Simulation summary

With phonons at Γ and the response to a field (r2SCAN), we obtain for rock-salt InN an AMSET input static dielectric constant ε0 of 34.5 and an effective polar-mode energy Epo of 69 meV.

With phonons at Γ and the response to a field (r2SCAN+rVV10), we obtain for trigonal Ag2CaS2 [P-3m1] an AMSET input static dielectric constant ε0 of 13.6 and an effective polar-mode energy Epo of 33 meV.

Calculations on tetragonal ZnAg2GeTe4 [I-4] (temperature: 600, bands: hse06, carriers: holes, doping: 19) with phonons at Γ and the response to a field (r2SCAN) yield an AMSET input static dielectric constant ε0 of 13.9 and an effective polar-mode energy Epo of 19 meV.

With phonons at Γ and the response to a field (r2SCAN), we obtain for orthorhombic Mg5Se4S [Immm] an AMSET input static dielectric constant ε0 of 17.4 and an effective polar-mode energy Epo of 40 meV.

Calculations on monoclinic Sn2SrO3 [P21/c] (temperature: 600, bands: hse06, carriers: holes, doping: 19) with phonons at Γ and the response to a field (r2SCAN+rVV10) yield an AMSET input static dielectric constant ε0 of 10.7 and an effective polar-mode energy Epo of 55 meV.

Calculations on orthorhombic ZnCd2S3 [Imm2] with phonons at Γ and the response to a field (r2SCAN+rVV10) yield an AMSET input static dielectric constant ε0 of 8.9 and an effective polar-mode energy Epo of 38 meV.

With phonons at Γ and the response to a field (r2SCAN+rVV10), we obtain for sulvanite-type VCu3Se4 an AMSET input static dielectric constant ε0 of 8.4 and an effective polar-mode energy Epo of 24 meV.

With phonons at Γ and the response to a field (r2SCAN+rVV10), we obtain for monoclinic ScBi3S6 [P21/m] (temperature: 900, bands: hse06, carriers: holes, doping: 19) an AMSET input static dielectric constant ε0 of 55.4 and an effective polar-mode energy Epo of 27 meV.